Simulation summary

SiH2(NEt2)2 adsorbed on Si(100)-(2×1), with one Cl on each dimer atom, coverage 0.42 per nm², intact by RPBE-D3//r2SCAN+rVV10 (remark: not checked against measurements) -> ΔE_ads (negative means binding) -0.47 eV
Ti(N(CH3)2)4 adsorbed on Si-terminated C54-TiSi2(111) precovered with 8.8 Si per nm², slab cell with a surface area of 1.82 nm² by optB88-vdW//rev-vdW-DF2 (remark: the same calculation in rev-vdW-DF2 missed its lab check on clean surfaces; the search may have missed a lower arrangement of the layer) -> binding energy to the surface (negative if bound) -1.80 eV